Relaxed structures from a DFT study of these cases:
- the reaction Ga(NH2)2* + F* + NH3(g) → Ga(NH2)3* + HF(g) at a top Ga atom (originally bonded to 3 F and 2 O) on fluorinated β-Ga2O3(010), with 11.6 F per nm²
- the reaction Ga(NH2)3* → Ga vacancy + Ga(NH2)3(g) at a top Ga atom (originally bonded to 3 F and 2 O) on fluorinated β-Ga2O3(010), with 11.6 F per nm²
- the reaction Ga* + 3 F* → Ga vacancy + GaF3(g) at a top Ga atom (originally bonded to 3 F and 2 O) on fluorinated β-Ga2O3(010), with 11.6 F per nm²
- the reaction Ga* + 3 F* + 3 NH3(g) → Ga vacancy + Ga(NH2)3(g) + 3 HF(g) at a top Ga atom (originally bonded to 3 F and 2 O) on fluorinated β-Ga2O3(010), with 11.6 F per nm²
- the vacancy left by removing a top Ga atom (originally bonded to 3 F and 2 O) and 3 F on fluorinated β-Ga2O3(010), with 11.6 F per nm²
- a top Ga atom (originally bonded to 3 F and 2 O) carrying 2 NH2 (the surface has 2 F fewer) on fluorinated β-Ga2O3(010), with 11.6 F per nm²
- a top Ga atom (originally bonded to 3 F and 2 O) carrying 3 NH2 (the surface has 3 F fewer) on fluorinated β-Ga2O3(010), with 11.6 F per nm²

They can include metastable forms and reference structures, such as a clean host or a free molecule. Learned potentials proposed many of the starting structures, and made any amorphous part.

A slab (29 F, 48 Ga, 6 H, 3 N and 56 O atoms), relaxed in r2SCAN+rVV10 with the first 48 atoms held:
142
Lattice="11.595 0 0 -2.9132 11.8541 0 0 0 30" pbc="T T F"
F 0.421 1.846 6.002
F 6.207 1.847 6.006
F 2.45 10.017 6.001
F 8.243 10.016 6
F 1.438 5.93 6.186
F 7.235 5.929 6.186
F 4.337 5.929 6.371
F 10.134 5.93 6.371
Ga 0.072 5.023 7.224
Ga 5.868 5.022 7.224
Ga 2.802 6.839 7.224
Ga 8.6 6.838 7.224
F 1.545 0.019 7.572
F 7.342 0.02 7.572
Ga 1.18 1.976 7.566
Ga 6.975 1.976 7.567
O 1.456 3.825 7.609
F 4.438 3.794 7.647
O 7.253 3.825 7.608
F 10.237 3.793 7.646
O 1.418 8.035 7.608
O 7.216 8.034 7.609
F -1.565 8.067 7.646
F 4.232 8.066 7.645
Ga 1.692 9.885 7.566
Ga 7.489 9.884 7.566
F 1.327 11.842 7.574
F 7.126 11.844 7.573
O 0.003 5.939 8.832
O 2.871 5.923 8.832
O 5.801 5.938 8.832
O 8.669 5.922 8.832
O 2.711 2.022 8.922
O 8.508 2.022 8.923
Ga 2.882 4.02 8.894
Ga 8.68 4.019 8.893
Ga -0.009 7.841 8.893
Ga 5.79 7.84 8.894
O 0.161 9.838 8.921
O 5.959 9.839 8.92
Ga 4.268 1.071 9.055
Ga 10.066 1.071 9.054
O 0.104 1.823 9.086
O 5.9 1.823 9.087
O 2.77 10.037 9.085
O 8.567 10.038 9.085
Ga -1.396 10.79 9.053
Ga 4.402 10.79 9.053
Ga -0.038 4.842 10.314
Ga 5.764 4.843 10.311
Ga 2.908 7.011 10.323
Ga 8.707 7.009 10.323
O 4.162 3.964 10.371
O 9.95 3.968 10.375
O -1.286 7.895 10.375
O 4.511 7.896 10.369
O 1.54 3.848 10.466
O 7.327 3.841 10.477
O 1.337 8.011 10.464
O 7.135 8.015 10.468
O 4.261 0.067 10.597
O 10.064 0.06 10.589
Ga 1.339 1.855 10.56
Ga 7.13 1.851 10.591
Ga 1.533 10.009 10.552
Ga 7.331 10.007 10.563
O -1.394 11.796 10.588
O 4.406 11.797 10.594
O 0.062 5.874 11.847
O 5.868 5.885 11.839
Ga 2.994 4.069 11.883
Ga 8.774 4.058 11.896
O 2.828 5.983 11.864
O 8.61 5.983 11.863
Ga -0.105 7.784 11.886
Ga 5.689 7.798 11.879
O 2.787 2.082 11.982
O 8.572 2.087 11.993
O 0.088 9.775 11.981
O 5.883 9.775 11.996
Ga 10.141 1.092 12.13
O 5.957 1.94 12.126
O 0.163 1.964 12.075
O 2.71 9.903 12.053
O 8.506 9.882 12.081
Ga -1.489 10.77 12.125
Ga 4.346 1.063 12.163
Ga 4.312 10.792 12.151
O 4.258 4.079 13.37
O 10.023 4.127 13.367
Ga 0.06 4.873 13.378
Ga 5.865 4.9 13.371
Ga 2.826 7 13.397
Ga 8.628 6.998 13.39
O 4.478 7.702 13.369
O -1.34 7.759 13.379
Ga 1.438 1.904 13.549
O 1.621 3.929 13.497
O 7.407 3.93 13.543
O 1.251 7.915 13.494
O 7.076 7.949 13.539
Ga 1.447 9.942 13.534
O 1.458 0 13.611
Ga 7.244 9.952 13.566
O 7.225 11.849 13.613
Ga 7.158 1.898 13.665
O 1.422 11.845 13.665
O 4.366 11.833 13.669
F 2.993 9.577 14.67
O 2.83 2.097 14.845
O 8.698 2.122 14.837
F -0.101 2.182 14.791
Ga 3.102 3.937 14.838
F 8.826 9.748 14.84
Ga 8.944 3.969 14.872
F 0.081 5.927 14.88
F 2.788 5.899 14.878
F 5.907 5.934 14.895
F 8.611 5.941 14.887
Ga -0.235 7.907 14.874
Ga 5.551 7.891 14.88
O 5.848 9.732 14.877
O 0.066 9.752 14.86
Ga 10.067 0.921 15.219
N 5.806 2.077 15.227
Ga -1.342 10.972 15.231
Ga 4.276 0.83 15.342
Ga 4.449 10.881 15.278
H 5.479 3.028 15.403
H 6.42 1.905 16.021
F 11.521 0.065 16.1
F 8.768 0.034 16.294
F 4.001 4.069 16.358
F 4.759 7.773 16.441
N 2.952 11.418 16.391
N 2.795 0.04 16.472
F 9.538 4.108 16.513
F -0.824 7.783 16.518
H 2.537 10.542 16.701
H 2.33 0.808 16.95
H 6.166 0.038 17.241
H 0.186 11.224 17.173

A molecule (1 Ga, 6 H and 3 N atoms), relaxed in r2SCAN+rVV10:
10
pbc="F F F"
Ga -0.014 0.002 -0.008
N 0.344 -1.178 -1.34
H 0.973 -0.916 -2.083
H 0.475 -2.151 -1.113
N -0.662 -0.595 1.579
H -1.178 0.039 2.169
H -1.075 -1.512 1.628
N 0.159 1.786 -0.299
H 0.201 2.41 0.491
H 0.776 2.115 -1.024
